Calculated properties

formula & symmetry & system & functional & remark & result \\
\hline
Mo3Si (trimolybdenum silicide) & Pm-3n & vacancy-mediated vanadium diffusion, Mo-site species + V_Mo pair, chemical-potential range cut off by elemental precipitation or spontaneous vacancies, stability against other compounds not imposed & PBEsol on r2SCAN geometries & the same calculation in r2SCAN missed its lab check; diffusion in real samples may be far faster & activation energy of diffusion with equilibrium vacancies (Mo-rich) 5.34 eV; activation energy of diffusion with equilibrium vacancies (Si-rich) 4.84 eV \\
gaseous ClCO & - & name: chloroformyl radical & G0W0@ωB97X-D3(BJ)//ωB97X-D3(BJ) & not checked against measurements & binding energy of occupied level 7 (counted from the highest, with levels of like energy grouped) 17.6 eV; binding energy of occupied level 8 (counted from the highest, with levels of like energy grouped) 19.2 eV; binding energy of occupied level 9 (counted from the highest, with levels of like energy grouped) 19.8 eV; binding energy of occupied level 10 (counted from the highest, with levels of like energy grouped) 26.9 eV; binding energy of occupied level 11 (counted from the highest, with levels of like energy grouped) 35.1 eV \\
reaction Al(Me-amd)(C2H5)2* → Al(C2H5)2* + Me-amd* on Al/Cu-terminated η2-CuAl(001) (axes b < c < a) & - & Me-amd: N,N'-dimethylacetamidinate & harmonic transition-state theory on optB88-vdW//rev-vdW-DF2 & the same calculation in rev-vdW-DF2 missed its lab check on barriers & log10 of the forward rate constant in s⁻¹ (200 °C) 8.9; log10 of the forward rate constant in s⁻¹ (300 °C) 9.7; log10 of the forward rate constant in s⁻¹ (400 °C) 10.3; log10 of the backward rate constant in s⁻¹ (300 °C, per site at unit coverages) 7.1; log10 of the reaction probability per collision from the gas (300 °C) 0.0 \\
amorphous Ga-Zn oxide (Ga:Zn = 1:2) & - & O atom (bonded to 3 Zn; 3.68 Å from the defect) at interstitial H (charge +1; as a hydroxyl; nearest metals Zn at 2.3 Å, Zn at 2.4 Å, Ga at 2.5 Å, Zn at 2.8 Å and Zn at 3.0 Å) & LAK on r2SCAN geometries & such values missed their lab check; a learned potential made the glass & quadrupole coupling C_Q of ¹⁷O 4.65 MHz \\
parallel bilayer of MoSi2N4 in AbBcBbA AbBcBbA stacking & - & +2% equibiaxial strain, bottom-up stacking notation, uppercase anions & r2SCAN+rVV10 & not checked against measurements & energy relative to AbBcBbA BcCaCcB stacking 71.31 meV per unit cell; interlayer spacing between the facing atomic planes 3.528 Å \\
H2O attack and B-N bond breaking in B(NH2)(OH)-NHB(NH2)2 (cluster representing boron nitride), in water & - & associative pathway in pure water, 3 extra explicit H2O & r2SCAN-D4/SMD//B3LYP-D4 & this method missed its lab check & Gibbs energy of the reactant complex relative to the separated reactants (25 °C) 8.6 kJ/mol; Gibbs energy of the first intermediate relative to the separated reactants (adduct, 25 °C) 67.4 kJ/mol; Gibbs energy of the second transition state relative to the separated reactants (3 H transfers, 25 °C) 65.2 kJ/mol; Gibbs energy of the second intermediate relative to the separated reactants (adduct, 25 °C) 4.6 kJ/mol; Gibbs energy of the third intermediate relative to the separated reactants (adduct, 25 °C) 19.9 kJ/mol; Gibbs energy of the fourth transition state relative to the separated reactants (H transfer, 25 °C) 18.5 kJ/mol \\
c-boron monoarsenide & - & gold interstitial migration, path: the lowest for long-range travel, charge +1 & r2SCAN meta-GGA & not checked against measurements & migration barrier at a hydrostatic volume change of -1.5% 0.737 eV; migration barrier at a hydrostatic volume change of +1.5% 0.606 eV; migration barrier at -2% biaxial strain in the (001) plane in the most favourable orientation 0.704 eV; migration barrier at +2% biaxial strain in the (001) plane in the most favourable orientation 0.475 eV; migration barrier at -1% strain under uniaxial stress along [110] in the most favourable orientation 0.628 eV; migration barrier at +1% strain under uniaxial stress along [110] in the most favourable orientation 0.630 eV \\
HBr on the bare ZrN(100) surface & - & coverage 0.73 per nm², reacted: split into Br (on Zr) and H (on Zr), 1 Br-H bond opened & r2SCAN+rVV10 & this method missed its lab check; the program warned about an electronic state & reactive adsorption energy from the gas (negative if exothermic) -2.98 eV \\
amorphous In-Zn oxide (In:Zn = 5:1) & - & O atom (bonded to 4 In; 3.42 Å from the defect) at an O vacancy holding two H (charge +2; as one H on metal and a hydroxyl; the missing O was bonded to 2 In and 1 Zn; nearest metals Zn at 1.8 Å, In at 2.2 Å, In at 2.5 Å, In at 3.4 Å and In at 3.4 Å) & LAK on r2SCAN geometries & such values missed their lab check; a learned potential made the glass; the sign means little, as η is near 1 & quadrupole coupling C_Q of ¹⁷O 1.43 MHz \\
W (wolfram) & Im-3m & freestanding (110) thin film (t = 4.94 nm), conduction along [001] at 300 K, 22 atomic planes thick & PBEsol + non-self-consistent spin-orbit coupling on rescaled r2SCAN geometries & not checked against measurements & ballistic conductance per width (Fermi level shifted by -0.2 eV) 56.0 G₀/nm; ballistic conductance per width (Fermi level shifted by -0.1 eV) 57.2 G₀/nm; ballistic conductance per width (Fermi level shifted by +0.1 eV) 62.2 G₀/nm; ballistic conductance per width (Fermi level shifted by +0.2 eV) 67.1 G₀/nm \\
non-crystalline In-Ga oxide of metal composition In:Ga = 1:1 & - & Ga atom (bonded to 5 O; 2.32 Å from the defect) at interstitial H (charge -1; as a hydroxyl; nearest metals Ga at 2.3 Å, Ga at 2.6 Å, In at 2.6 Å, In at 2.9 Å and Ga at 3.1 Å) & LAK on r2SCAN geometries & such values missed their lab check; a learned potential made the glass; metals trap two of the electrons, and in HSE06 such forms are almost never as stable as charge +1; includes a lasting rearrangement of the glass & quadrupole coupling C_Q of ⁷¹Ga -30.6 MHz \\
gas-phase Ru(allyl)I(CO) → RuI(CO) + allyl & - & - & CCSD(T)//ωB97X-D3(BJ) & not checked against measurements; a large triples correction; a ground state's spin is unsure & bond dissociation energy at 0 K 3.53 eV \\
the gas-phase protolysis Ta(CH3)3Cl2 + HCl → Ta(CH3)2Cl3 + CH4 & - & - & ωB97M-V//ωB97X-D3(BJ) & - & Eckart tunneling factor at the highest transition state (100 °C) 1.2; Eckart tunneling factor at the highest transition state (200 °C) 1.1; Eckart tunneling factor at the highest transition state (300 °C) 1.1; Eckart tunneling factor at the highest transition state (400 °C) 1.1 \\
reactant complex of the gas-phase reaction MoCp2 + Si(OH)2(OSiH3)2 → MoH(OSi(OH)(OSiH3)2)Cp2 & - & triplet; second reactant: a molecular model of a geminal silanol; surface modeled: silica & ωB97M-V//ωB97X-D3(BJ) & not checked against measurements & enthalpy at 298 K relative to the separated reactants -41.2 kJ/mol \\
zinc-blende InP & F-43m & Au on In's site, charge +1, spin 3/2, about Td symmetry, nucleus: In with 4 P at 2.56 Å, 7.24 Å from the atom with the most spin, mean of 12 alike & r2SCAN on HSE06 geometries & the ground state is unsure & net spin on the atom (in its Voronoi cell) 0.002 electrons \\
Ge(111):H (1 H per top Ge) & - & etch step (*Ge)2GeBr2 + HBr(g) → (*Ge)GeBr3 + *GeH (HBr breaking the Ge-Ge back bond; once the site has reacted with 1 HBr), 1.25 nm² slab model & transition-state theory on HSE06-D3(BJ)//r2SCAN+rVV10 with a ωB97M-V cluster correction & r2SCAN+rVV10 missed its lab check on barriers & log10 of the rate of crossing the barrier in s⁻¹ (from the gas at 1 Torr, per free site, 25 °C) -26.6; log10 of the rate of crossing the barrier in s⁻¹ (from the gas at 1 Torr, per free site, 250 °C) -13.7; log10 of the rate of crossing the barrier in s⁻¹ (from the gas at 1 Torr, per free site, 600 °C) -6.7; log10 of the rate constant of crossing the barrier in s⁻¹ (from the adsorbed state, 25 °C) -20.8; log10 of the rate constant of crossing the barrier in s⁻¹ (from the adsorbed state, 250 °C) -6.4; log10 of the rate constant of crossing the barrier in s⁻¹ (from the adsorbed state, 600 °C) 1.4 \\
aqueous conversion of [Ce(C5H7O2)2(H2O)4]⁺ (square antiprismatic, doublet, ligand bound by 4 carbonyl O) to [Ce(C5H7O2)2(H2O)5]⁺ (capped square antiprismatic, doublet, ligand bound by 4 carbonyl O) & - & balanced by liquid water; ligand, in any protonation state: acetylacetonate & LC-ωPBE-D3(BJ)/SMD//B3LYP-D4 with no outer waters & not checked against measurements & standard Gibbs energy change at 25 °C 11.8 kJ/mol \\
β-gallium sesquioxide & - & complex formed by a carbon dopant on an oxygen site and a titanium dopant on a gallium site, charge 0, spin 1/2, on the Ga site with 6 O at a mean 2.00 Å and the O site with 3 Ga at a mean 1.87 Å, about Cs symmetry, nucleus: O with 3 Ga at 1.84 to 1.95 Å, 2.68 Å from the atom with the most spin & HSE06 hybrid DFT & this charge is never the stable one & isotropic ¹⁷O hyperfine coupling a -26.8 MHz; axial ¹⁷O hyperfine coupling b (A∥ = a + 2b) -7.47 MHz; quadrupole coupling eQVzz/h of ¹⁷O 6.07 MHz; field-gradient asymmetry η 0.07; net spin on the atom (in its Voronoi cell) 0.048 electrons; net s spin on the atom (in its PAW sphere) 0.003 electrons \\
pristine Ti(0001) & - & O atom (in C4MoO4; bonded to C, and to 3 Ti of the surface; one of 3 alike) of reacted Mo(CO)6 (split into C4MoO4 (on Ti), C (on Ti), O (on Ti) and CO (on Ti)), adsorption density 0.84 nm⁻² & PBEsol ΔSCF on r2SCAN+rVV10 geometries & its lab check passed, but had no case like this; other products may be lower & core-level O 1s binding energy (from the Fermi level, calibrated to one measured line) 532.30 eV \\
a-Al2O3 (7.2 OH/nm²) & - & band of the O-H stretch of OH bonded to Al (the higher in wavenumber of 2 such; one mode per cell) at the reacting site before the step O-H* + HfCl4 → O-HfCl3* + HCl, A_cell = 1.1 nm² & DFT (PBEsol) & not checked against measurements; one small patch, and a learned potential made the glass; other bonds also changed, which the equation doesn't show & infrared intensity (per cell, field normal to the surface) 6.2 km/mol \\
bare tetragonal SrTiO3(001), TiO2-ended & - & ordered monolayer of the thiol C10H5F17S (R-SH → RS* + H*, R = 1H,1H,2H,2H-perfluorodecyl, H* on a surface anion) & r2SCAN+rVV10 on rev-vdW-DF2 geometries & this kind of calculation missed its lab check & packing density with the lowest energy per molecule (out of 1.65, 2.2 and 3.3) 1.65 molecules/nm² \\
wurtzite GaN with Mg on 8.33% of the cation sites and Sn on 8.33% of the cation sites & - & stress-free, one quasi-random Ga40Mg4Sn4N48 cell & r2SCAN+rVV10 & - & mean bond length of Ga 1.948 Å \\
a free-standing (10-10) film of 4 cation layers cut from hexagonal (P-3m1) La2O3 & - & indexed on a 3.9 × 3.9 × 6.1 Å cell, 2×1 cell, with 2 H2O taken up on each face per 48 Å² cell & r2SCAN+rVV10 & not checked against measurements; sensitive to the arrangement of H & magnitude of the difference between its faces' vacuum levels 0.23 eV \\
β-Si3N4(0001) with 6.0 NH2 and 6.0 NH per nm² & - & band of the rock of CH3 bonded to C (mixed with the rock of CH3 bonded to N; the higher in wavenumber of 2 such; one mode per cell) at the reacting site after the step N-H* + Hf(NEtMe)4 → N-Hf(NEtMe)3* + HNEtMe, 1.5 nm² cell & r2SCAN+rVV10 & such values missed their lab check in r2SCAN+rVV10; the product may have lower forms & harmonic wavenumber 1084 cm-1 \\